First-principles data

| formula | system | method | remark | result |
|---|---|---|---|---|
| the reaction Mo((CH3)3CN)2(N(CH3)2)2* → Mo((CH3)3CN)2(CH3NCH2)(N(CH3)2)* + H* on Mo(110) precovered with 2.3 (CH3)3CN per nm² | 1.75 nm² cell | rev-vdW-DF2 | - | C-H distance in the transition state (breaking bond) 1.58 Å; magnitude of the transition state's imaginary frequency (rigid slab) 948 cm-1; net Bader charge on the adsorbate in the transition state -1.38 e; zero-point correction to the forward barrier -0.11 eV |
| the gas-phase reaction Ag(thd) → Ag + thd | thd: 2,2,6,6-tetramethyl-3,5-heptanedionato | PBE0-D3(BJ) | not checked against measurements | bond dissociation enthalpy at 298 K 223.9 kJ/mol; reaction entropy at 298 K and 1 bar 157 J/(mol K) |
| SnF4(001) | reaction Sn* + 4 F* + TMEDA(g) → Sn vacancy + SnF4(TMEDA)(g) (TMEDA = tetramethylethylenediamine) at a top Sn atom (originally bonded to 6 F), 1.65 nm² cell | rev-vdW-DF2//r²SCAN+rVV10 | not checked against measurements | overall reaction energy per atom removed 0.93 eV |
| gaseous CoF(CO) | name: carbonylfluorocobalt | binary-encounter-Bethe (BEB) theory on Hartree-Fock orbitals with an ωB97M-V threshold | not checked against measurements; Hartree-Fock's electronic state may differ from DFT's | electron-impact ionization rate coefficient (Maxwellian electrons, kT = 2 eV) 8e-17 m³/s; electron-impact ionization rate coefficient (Maxwellian electrons, kT = 3 eV) 6.4e-16 m³/s; electron-impact ionization rate coefficient (Maxwellian electrons, kT = 5 eV) 4.7e-15 m³/s; electron-impact ionization rate coefficient (Maxwellian electrons, kT = 10 eV) 3e-14 m³/s |
| rutile TiO2 | (101) film at +0.5% biaxial strain, space group P1, the ideal rutile cell's axes | PBEsol on r²SCAN+rVV10 geometries | not checked against measurements; its symmetry isn't settled | mean Born effective charge of Ti along a 6.22 e; mean Born effective charge of Ti along b 6.25 e; mean Born effective charge of Ti along c 7.67 e; mean Born effective charge of O along a -3.11 e; mean Born effective charge of O along b -3.12 e; mean Born effective charge of O along c -3.84 e |
| gaseous Ru(EtCp)(dmpd)⁻ | doublet, rearranged, anion of: (2,4-dimethylpentadienyl)(ethylcyclopentadienyl)ruthenium (DER) | ωB97X-D3(BJ) | the ion is at best metastable | shortest Ru-C distance 2.051 Å |
| amorphous gallium-zinc oxide (2:1 Ga:Zn) | Zn atom (bonded to 4 O at 1.92 to 2.10 Å), defect-free, quenched sample 1 | r²SCAN | such values missed their lab check; a learned potential made the glass | quadrupole coupling C_Q of ⁶⁷Zn -25.2 MHz; field-gradient asymmetry η 0.86 |
| bare TiN(100) | C atom (bonded to 3 H and Ga, and to Ti of the surface) of intact adsorbed GaMe3, coverage 0.86 per nm² | PBEsol ΔSCF on r²SCAN+rVV10 geometries | its lab check passed, but had no case like this; the hole is probably overscreened in this small cell | core-level C 1s binding energy (from the Fermi level, calibrated to one measured line) 284.54 eV |